{"compound": "α-quartz SiO2(10-10) with 7.6 vicinal silanols per 100 Å²", "system": "etch step (*O)3Si(OH) + HF(g) + H2O(g) → (*O)3SiF + H2O(g) + H2O(g) (HF replacing OH, with H2O as the proton's relay), 1.31 nm² slab model", "method": "rev-vdW-DF2//r²SCAN+rVV10", "remark": "r2SCAN+rVV10 missed its lab check on barriers; the saddle may be that of another motion", "E(TS) − E(adsorbed reactants) [eV]": 1.26, "TS energy relative to isolated reactants [eV]": -0.08, "reverse barrier from the adsorbed products [eV]": 1.20, "overall reaction barrier, taken as the greatest climb from any state to a later one on the energy profile including desorption [eV]": 1.42}